CsBr₃ [Pnma] / r2SCAN+rVV10 / minimum Br–Br interatomic distance: 2.50 Å / nearest-neighbour bond length d(Cs–Br): 3.51 Å
GdCu₂Ge₂ [I4/mmm] / DFT-r2SCAN / nearest-neighbour bond length d(Cu–Ge): 2.42 Å / nearest-neighbour bond length d(Gd–Ge): 3.13 Å
V2Mo13 [P-1] / DFT-r2SCAN / nearest-neighbour bond length d(V–Mo): 2.68 Å / minimum Mo–Mo interatomic distance: 2.69 Å
VCrMnIr [F4̄3m] / DFT-r2SCAN / nearest-neighbour bond length d(Cr–Mn): 2.61 Å / nearest-neighbour bond length d(V–Cr): 2.61 Å / nearest-neighbour bond length d(V–Ir): 2.61 Å
Li₂Ba₂US₅ [C2/m] / DFT-r2SCAN / nearest-neighbour bond length d(Li–S): 2.34 Å / nearest-neighbour bond length d(U–S): 2.65 Å / nearest-neighbour bond length d(Ba–S): 3.11 Å
Sn₃PSe₂ [I4/mmm] / r2SCAN+rVV10 / nearest-neighbour bond length d(Sn–P): 2.76 Å / nearest-neighbour bond length d(Sn–Se): 2.90 Å
Na₂CaHfSe₄ [P2/m] / DFT-r2SCAN / nearest-neighbour bond length d(Hf–Se): 2.66 Å / nearest-neighbour bond length d(Ca–Se): 2.89 Å / nearest-neighbour bond length d(Na–Se): 2.92 Å
Sn₂BrCl₃ [C2/m] / r2SCAN+rVV10 / nearest-neighbour bond length d(Sn–Cl): 2.57 Å / nearest-neighbour bond length d(Sn–Br): 2.87 Å
Ba₂Pd₆BiTe [C2/m] / r2SCAN+rVV10 / nearest-neighbour bond length d(Pd–Te): 2.62 Å / nearest-neighbour bond length d(Pd–Bi): 2.67 Å / nearest-neighbour bond length d(Ba–Pd): 3.31 Å
MgTi₄GaN₂ [P6̄m2] / DFT-r2SCAN / nearest-neighbour bond length d(Ti–N): 2.07 Å / nearest-neighbour bond length d(Ti–Ga): 2.77 Å / minimum Mg–Mg interatomic distance: 3.02 Å
Na₆MnF₈ [Fm3̄m] / r2SCAN+U / nearest-neighbour bond length d(Mn–F): 2.11 Å / nearest-neighbour bond length d(Na–F): 2.31 Å
C₅H₃BrO₂ [Pna2₁] / r2SCAN+rVV10 / nearest-neighbour bond length d(C–H): 1.08 Å / nearest-neighbour bond length d(C–O): 1.21 Å / minimum C–C interatomic distance: 1.35 Å / nearest-neighbour bond length d(C–Br): 1.88 Å